DFT results

| Crystal | Functional | Remark | Shortest distance to an Ir atom at the most stable adsorption site [Å] | Elevation above the unadsorbed surface's outermost atom at the energetically lowest site [Å] | Bader charge at the most stable site [e] | Hirshfeld spin moment (absolute value) of the adsorbed atom at its global-minimum adsorption site [μ_B] | Energy in the hcp hollow less that in the fcc hollow [eV] |
|---|---|---|---|---|---|---|---|
| individual Al adatom on Ir(111) at +3% (tensile) in-plane biaxial strain | r2SCAN+rVV10 | the program warned about an electronic state | 2.42 | 1.70 | 1.54 | 0.00 | -0.245 |